DFT results

We ran r2SCAN on Ga2AgLa6 (Immm) and found that its ⟨q_Bader⟩(La) is 0.80 e, its ⟨q_Bader⟩(Ag) is -1.76 e and its ⟨q_Bader⟩(Ga) is -1.51 e. When Rh3V12Si (Pmmm) is calculated with r2SCAN, the ⟨q_Bader⟩(V) is 0.63 e, the ⟨q_Bader⟩(Rh) is -2.01 e and the ⟨q_Bader⟩(Si) is -1.50 e. When Mg11Cu2O13 (C2/m) is calculated with r2SCAN, the ⟨q_Bader⟩(Cu) is 1.12 e, the ⟨q_Bader⟩(Mg) is 1.74 e and the ⟨q_Bader⟩(O) is -1.65 e. We ran r2SCAN on TiAs2-type HfSb2 and found that its ⟨q_Bader⟩(Hf) is 1.46 e and its ⟨q_Bader⟩(Sb) is -0.73 e. We ran r2SCAN+rVV10 on BeHgTe2 (Pna2_1) and found that its ⟨q_Bader⟩(Hg) is 0.17 e, its ⟨q_Bader⟩(Be) is 1.55 e and its ⟨q_Bader⟩(Te) is -0.86 e. When Mg3Y4 (I4/mmm) is calculated with r2SCAN, the ⟨q_Bader⟩(Mg) is -0.63 e. We ran r2SCAN+rVV10 on C12H10N2 (Pc) and found that its ⟨q_Bader⟩(C) is 0.16 e, its ⟨q_Bader⟩(H) is 0.06 e and its ⟨q_Bader⟩(N) is -1.29 e. When CuCa (P2_1/m) is calculated with r2SCAN, the ⟨q_Bader⟩(Ca) is 1.30 e and the ⟨q_Bader⟩(Cu) is -1.30 e. We ran r2SCAN on Ca10As6O27C (P1) and found that its ⟨q_Bader⟩(Ca) is 1.65 e, its ⟨q_Bader⟩(C) is 2.37 e, its ⟨q_Bader⟩(As) is 2.80 e and its ⟨q_Bader⟩(O) is -1.32 e. When Tl2CsBrF2 (P2_1/m) is calculated with r2SCAN+rVV10, the ⟨q_Bader⟩(Cs) is 0.88 e, the ⟨q_Bader⟩(Tl) is 0.73 e, the ⟨q_Bader⟩(Br) is -0.72 e and the ⟨q_Bader⟩(F) is -0.80 e. When TiF4 (Pnma) is calculated with r2SCAN+rVV10, the ⟨q_Bader⟩(Ti) is 2.54 e and the ⟨q_Bader⟩(F) is -0.64 e. We ran r2SCAN on Np2CuLi3S6 (C2/m) and found that its ⟨q_Bader⟩(Li) is 0.91 e, its ⟨q_Bader⟩(Cu) is 0.64 e, its ⟨q_Bader⟩(Np) is 2.02 e and its ⟨q_Bader⟩(S) is -1.23 e. We ran r2SCAN on Sn3PdCa3Ge2 (P-62m) and found that its ⟨q_Bader⟩(Ca) is 1.38 e, its ⟨q_Bader⟩(Pd) is -0.93 e, its ⟨q_Bader⟩(Sn) is -0.22 e and its ⟨q_Bader⟩(Ge) is -1.26 e. We ran r2SCAN+U on In2MnZnO6 (R3) and found that its ⟨q_Bader⟩(Zn) is 1.37 e, its ⟨q_Bader⟩(Mn) is 2.00 e, its ⟨q_Bader⟩(In) is 1.97 e and its ⟨q_Bader⟩(O) is -1.22 e. We ran r2SCAN on SnPtPd (P6_3/mmc) and found that its ⟨q_Bader⟩(Pd) is -0.14 e, its ⟨q_Bader⟩(Pt) is -0.86 e and its ⟨q_Bader⟩(Sn) is 1.01 e. When C20H14OS (P21/m) is calculated with r2SCAN+rVV10, the ⟨q_Bader⟩(C) is 0.01 e, the ⟨q_Bader⟩(H) is 0.05 e, the ⟨q_Bader⟩(O) is -1.21 e and the ⟨q_Bader⟩(S) is 0.25 e. When Fe2La2Si2B (C2/m) is calculated with r2SCAN, the ⟨q_Bader⟩(La) is 1.51 e, the ⟨q_Bader⟩(Fe) is -0.38 e, the ⟨q_Bader⟩(Si) is -0.70 e and the ⟨q_Bader⟩(B) is -0.86 e. When Rh2HoSi2 (I4/mmm) is calculated with r2SCAN, the ⟨q_Bader⟩(Ho) is 1.69 e, the ⟨q_Bader⟩(Rh) is -1.08 e and the ⟨q_Bader⟩(Si) is 0.24 e. We ran r2SCAN on SnLa6Sb (P4/mmm) and found that its ⟨q_Bader⟩(La) is 0.61 e, its ⟨q_Bader⟩(Sn) is -1.87 e and its ⟨q_Bader⟩(Sb) is -1.79 e. We ran r2SCAN+U on Ni5Sr6O15 (R32) and found that its ⟨q_Bader⟩(Sr) is 1.64 e, its ⟨q_Bader⟩(Ni) is 1.44 e and its ⟨q_Bader⟩(O) is -1.13 e. We ran r2SCAN on V2Ta4C3S3 (C2/c) and found that its ⟨q_Bader⟩(Ta) is 1.75 e, its ⟨q_Bader⟩(V) is 1.35 e, its ⟨q_Bader⟩(C) is -1.96 e and its ⟨q_Bader⟩(S) is -1.27 e. When C8H12N6O6 (P2_1/c) is calculated with r2SCAN+rVV10, the ⟨q_Bader⟩(C) is 1.14 e, the ⟨q_Bader⟩(H) is 0.50 e, the ⟨q_Bader⟩(O) is -1.19 e and the ⟨q_Bader⟩(N) is -1.34 e. We ran r2SCAN on Co3CuGa4 (P4/mmm) and found that its ⟨q_Bader⟩(Co) is -0.33 e, its ⟨q_Bader⟩(Cu) is -0.18 e and its ⟨q_Bader⟩(Ga) is 0.29 e. When schmitterite (UTeO5) (Pbcm) is calculated with r2SCAN+rVV10, the ⟨q_Bader⟩(U) is 3.08 e, the ⟨q_Bader⟩(Te) is 2.50 e and the ⟨q_Bader⟩(O) is -1.12 e. When Sn3Mg (Pm-3m) is calculated with r2SCAN, the ⟨q_Bader⟩(Mg) is 1.45 e and the ⟨q_Bader⟩(Sn) is -0.48 e. When ordered Sr1.5Ca1.5Pd2 (Amm2) is calculated with r2SCAN, the ⟨q_Bader⟩(Sr) is 0.98 e, the ⟨q_Bader⟩(Ca) is 1.30 e and the ⟨q_Bader⟩(Pd) is -1.70 e. We ran r2SCAN+rVV10 on C13H13F2NO5 (P-1) and found that its ⟨q_Bader⟩(C) is 0.35 e, its ⟨q_Bader⟩(H) is 0.08 e, its ⟨q_Bader⟩(O) is -0.90 e, its ⟨q_Bader⟩(N) is 0.32 e and its ⟨q_Bader⟩(F) is -0.68 e. When RhAgCs2Br6 (Fm-3m) is calculated with r2SCAN+rVV10, the ⟨q_Bader⟩(Cs) is 0.85 e, the ⟨q_Bader⟩(Ag) is 0.62 e, the ⟨q_Bader⟩(Rh) is 0.72 e and the ⟨q_Bader⟩(Br) is -0.50 e. When Al6AuRu5 (Immm) is calculated with r2SCAN, the ⟨q_Bader⟩(Ru) is -2.14 e, the ⟨q_Bader⟩(Au) is -1.65 e and the ⟨q_Bader⟩(Al) is 2.06 e. When KTl2SbCl6 (R3) is calculated with r2SCAN+rVV10, the ⟨q_Bader⟩(K) is 0.85 e, the ⟨q_Bader⟩(Tl) is 0.77 e, the ⟨q_Bader⟩(Sb) is 1.72 e and the ⟨q_Bader⟩(Cl) is -0.68 e. When Hf12In3Bi (P4/mmm) is calculated with r2SCAN, the ⟨q_Bader⟩(Hf) is 0.44 e, the ⟨q_Bader⟩(In) is -1.29 e and the ⟨q_Bader⟩(Bi) is -1.42 e. When BaYAgSe3 (Cmcm) is calculated with r2SCAN+rVV10, the ⟨q_Bader⟩(Ag) is 0.12 e, the ⟨q_Bader⟩(Ba) is 1.46 e, the ⟨q_Bader⟩(Y) is 1.96 e and the ⟨q_Bader⟩(Se) is -1.18 e.